Q: What does r2SCAN give for Sn3Si3N8 (space group Pm) (+1.2% biaxial strain in the (010) plane) (remark: doubtful)?
A: The reciprocal of the direction-averaged inverse hole effective mass is 1.983 m_0.

Task: estimate the PBEsol result for SiGe5N8 (space group I-4) (remark: doubtful).
Answer: reciprocal of the direction-averaged inverse hole effective mass 1.410 m_0

Q: What does PBE give for ordered Ba0.5Sr0.5TiO3 (space group Fm-3m) (-0.5% [110] uniaxial strain) (remark: doubtful)?
A: The reciprocal of the direction-averaged inverse hole effective mass is 1.182 m_0.

Task: estimate the PBEsol result for Nb2O5 (space group I4/mmm) (remark: doubtful).
Answer: reciprocal of the direction-averaged inverse hole effective mass 1.416 m_0

Q: What does PBE give for YScInN3 (space group I4mm)?
A: The reciprocal of the direction-averaged inverse hole effective mass is 0.380 m_0.

Task: estimate the LAK result for YbNb2O6 (space group P4/mmm) (remark: doubtful).
Answer: reciprocal of the direction-averaged inverse hole effective mass 1.674 m_0

Q: What does PBEsol give for TaCu3As2I2 (space group Cmm2)?
A: The reciprocal of the direction-averaged inverse hole effective mass is 0.422 m_0, the G_H is 19.44 GPa, the VRH Young's modulus is 48.42 GPa, the Hill-averaged Poisson ratio is 0.245 and the isotropic aggregate V_P is 2.937 km s⁻¹.

Task: estimate the PBEsol result for Al2NP (space group Cm).
Answer: reciprocal of the direction-averaged inverse hole effective mass 0.440 m_0, G_H 57.86 GPa and VRH Young's modulus 149.0 GPa